DFT results

| compound | system | theory | q_IAO(central Si) [e] | partial charge on the leaving silicon from intrinsic atomic orbital analysis [e] |
|---|---|---|---|---|
| third intermediate in the aqueous cleavage of the Si-Si bond of SiH2(SiH3)-SiH3 (a cluster model of silicon) by HF2⁻ | 6 further explicit waters, etchant at 1 mol/L, associative path; at this point: with the bond broken and a new group on the center | ωB97M-V/SMD//B3LYP-D4 | 0.95 | -0.27 |